First-principles data

According to PET-OMAD-S+D3(BJ) (machine-learned potential), GaAlS2 (P-6m2) has a formation energy of -0.82 eV/atom.

At the PET-OMat-S (machine-learned potential) level, BaGaGe (P-6m2) shows a formation energy of -0.53 eV/atom.

According to SCAN, LaYSbN2 (I4mm) (remark: doubtful: it includes the strain energy of another functional's geometry) has a formation energy of -0.96 eV/atom.

According to optB88-vdW, Al4Pb (I4/m) has a formation energy of 0.22 eV/atom.

According to r2SCAN+D3(BJ)-ATM, YLaO3 (R32) has a formation energy of -3.75 eV/atom.

At the r2SCAN+D3(BJ)-ATM level, VRuSi (I4mm) shows a formation energy of -0.52 eV/atom.

According to SCAN, SrNiCu2 (R3m) (remark: doubtful: it includes the strain energy of another functional's geometry) has a formation energy of -0.05 eV/atom.

At the r2SCAN level, Sn3PtO8 (Immm) shows a formation energy of -1.57 eV/atom.

According to vdW-DF3-opt1, K4Au4Se2TeS (Imm2) (remark: doubtful: it relaxed to a cell whose proportions differ from the given one's by over 8%) has a formation energy of -0.71 eV/atom.

According to PET-MAD-S 1.6 (machine-learned potential), Cd3Al3Sb2AsSe3 (Cm) has a formation energy of -0.59 eV/atom.

According to BEEF-vdW, BaPtAl2 (R3m) has a formation energy of -0.68 eV/atom.

According to HSE06, Sr2Mg2SiGe (P4mm) (remark: doubtful: it includes the strain energy of another functional's geometry) has a formation energy of -0.52 eV/atom.

At the LDA level, ScRhNiCd (F-43m) shows a formation energy of -0.48 eV/atom.

At the r2SCAN level, BaPdAlGa (R3m) shows a formation energy of -0.59 eV/atom.

According to PBEsol, Nb2CSi (P6_3/mmc) has a formation energy of -0.65 eV/atom.

At the r2SCAN level, Cs3H2F (P-3m1) shows a formation energy of -1.13 eV/atom.

According to PBEsol, RuCu3Al2 (Cmmm) has a formation energy of -0.22 eV/atom.

At the r2SCAN level, Al5N4As (Imm2) shows a formation energy of -1.19 eV/atom.

According to PBEsol, Fe3PdC (Pm-3m) has a formation energy of 0.04 eV/atom.

According to PBEsol, MgTa2S6 (Imm2) has a formation energy of -0.89 eV/atom.

At the OFR2 level, SrGaP (P4/nmm) (remark: doubtful: it includes the strain energy of another functional's geometry) shows a formation energy of -0.74 eV/atom.

At the PET-MAD-S 1.6 (machine-learned potential) level, SnSi9 (R3m) shows a formation energy of 0.07 eV/atom.

At the WC level, LaTi2AlC (P4/mmm) (remark: doubtful: it includes the strain energy of another functional's geometry) shows a formation energy of -0.15 eV/atom.

At the SevenNet-l3i5 (machine-learned potential) level, BaZn2Si2 (I4/mmm) shows a formation energy of -0.31 eV/atom.